Simulation summary

MgAs₂O₆ (P3̄1m, no. 162) was studied in PET-OMAD-S (machine-learned potential) (remark: without LO-TO splitting), where its highest Γ-point phonon frequency equals 721 cm^-1.
Within HSE06, MgYAu₂Cd₂ (P3̄m1, no. 164) ((0001)-plane biaxial strain: +1.5%, cell clamped out of plane) is found to have a N(E) within ~0.2 eV of EF of 0.404 states/eV per atom, a total energy per atom referenced to zero strain of 6.402 meV atom⁻¹ and an avg. in-plane stress (+ = tension) of 3.103 GPa.
ScMnNi4 (F-43m) was studied in HSE03, where its net magnetic moment μ equals 0.98 μB per atom.
Mn₃ZnC (Pm3̄m, no. 221) was studied in PBEsol+DMFT, where its largest long-lived d-shell local moment in the paramagnetic state equals 2.806 μB and its largest instantaneous d-shell magnetic moment equals 3.152 μB.
Pt8Ni2ZnHg (I4/mmm) was studied in PBEsol, where its average volume per atom equals 14.5 A^3/atom.
YMn₂SnSi (Cmcm, no. 63) was studied in HSE06, where its average volume per atom equals 20.5 A^3/atom.
Within GLLB-SC, 4H-zinc monosulfide (P6₃mc, no. 186) is found to have a calculated Eg of 3.57 eV. In experiments on ZnS (P63mc), the band gap is 3.85 eV (4H).
Mg₂VO₃ (Immm, no. 71) was studied in optB88-vdW, where its max. atomic spin moment ms equals 2.361 μB.